[TPSS] Li₂AuP (space group P3̄m1, No. 164), ε_biaxial = +1.2%, strain plane (0001) in the ordered-cell basis: density of states within about 0.4 eV of the Fermi level = 0.083 states/eV per atom
[DFT-PBEsol] NbMo (space group Cmmm, No. 65), (010)-oriented surface, thickness t = 9.1 Å: work function = 4.56 eV
[DFT-PBEsol] NiTe₂ (nickel ditelluride), (10-10) film, approximately 10 Å thick, with I on the outermost Te sites (remark: doubtful): distance from a replaced site to the nearest atom of the rest of the film = 2.563 Å
[PET-MAD-S 1.6+D3(BJ) (machine-learned potential)] CuAu-ordered InGaSb₂: shear modulus (Hill average) = 23.78 GPa, Young's modulus (Hill average) = 60.89 GPa, elastic constant C11 = 81.70 GPa, elastic constant C12 = 20.22 GPa, elastic constant C13 = 36.00 GPa, elastic constant C33 = 67.85 GPa
[DFT-PBEsol] TiPdSi₂ (space group Pmc2₁, No. 26): volume = 14.5 Å³/atom
[DFT-HSE06] Al2TeSe, S substituting for Se in a sheet, 1 in 12 (remark: doubtful): electron affinity = 3.45 eV
[RPBE] Al (aluminium), (311) film, approximately 11 Å thick, with Ti on the outermost Al sites: magnetic moment = 0.24 μB/atom
[HSE06@PBE] GeSiO4 (space group P21/c), (001) surface, 7.0 Å film: electron affinity = 3.69 eV
[DFT-r2SCAN] Si₃C (space group R3m, No. 160), Si-site Mg (next to 3 C), 1-in-21 replacement: substitution energy = -1.35 eV
[DFT-r2SCAN] Si5Ge4Sn (space group Imm2), neutral Si-on-Sn antisite, 50-atom cell: mean outward shift of the defect site's first shell of neighbours = -0.177 Å, largest shift of a host atom = 0.180 Å
[DFT-PBEsol] AlCu (space group P4/mmm, No. 123), (110)-oriented surface, thickness t = 5.9 Å: surface energy = 1.29 J/m2
[DFT-PBEsol] CdMgO₂ (space group R3̄m, No. 166), (101̄0)-oriented surface, thickness t = 5.4 Å: surface energy = 1.63 J/m2
[DFT-PBE] Cd₄ZnTe₅ (space group Imm2, No. 44), (100)-oriented surface, thickness t = 9.2 Å: surface energy = 0.20 J/m2
[DFT (LDA)] Co3Cu3Cd2N2 (space group P-4m2) (remark: doubtful: it includes the strain energy of another functional's geometry): formation energy = 0.02 eV/atom
[DFT-PBEsol] SnGeO₄, (010) film, roughly 7 angstroms thick, using the ordered phase's crystallographic axes, outermost oxygen atoms replaced by selenium: density of states within about 0.2 eV of the Fermi level = 0.240 states/eV per atom
[RPBE] Ru₂ZnSi (space group P4/mmm, No. 123), (110)-oriented surface, thickness t = 8.2 Å: calculated band gap = 0.00 eV
[DFT-PBE] Pt₂Pd₃ (space group Immm, No. 71), (010)-oriented surface, thickness t = 7.9 Å: density of states within about 0.2 eV of the Fermi level = 2.035 states/eV per atom
[RPBE] Ga₄AlP₅ (space group I4̄m2, No. 119) (remark: doubtful): electron effective mass = 0.36 m_e
[DFT-PBEsol] Hf2TiN3 (space group Immm), (001) surface, 14.0 Å film: density of states within about 0.2 eV of the Fermi level = 0.507 states/eV per atom
[PBE+D3(BJ)] HfSnS₄ (space group C2/m, No. 12): lattice constant a = 13.12 Å, lattice constant b = 3.624 Å, lattice constant c = 6.359 Å, density = 5.286 g/cm³, mean distance to the nearest neighbour = 2.549 Å, β of the conventional cell = 117.8 °
[DFT-r2SCAN] HfTiCO (space group R3m, No. 160), neutral Ti-on-Hf antisite defect, 28-atom supercell: mean outward shift of the defect site's first shell of neighbours = -0.021 Å, largest shift of a host atom = 0.025 Å
[MEAM (force field)] Mn₂FeCo (space group Immm, No. 71): bulk modulus = 170 GPa
[DFT (LDA)] BaCa₂Sb₂ (space group P3̄m1, No. 164), neutral missing Ca atom, 30-atom supercell (remark: doubtful: the moment doesn't fit the electron count, so bands are partly filled on this k-mesh): net spin moment of the cell = 1.647 μB, largest spin moment on one atom = 0.108 μB
[CHGNet 0.3.0 (machine-learned potential)] Pt₂GeSi (space group Pmn2₁, No. 31), (100)-oriented surface, thickness t = 5.5 Å: surface energy = 0.71 J/m2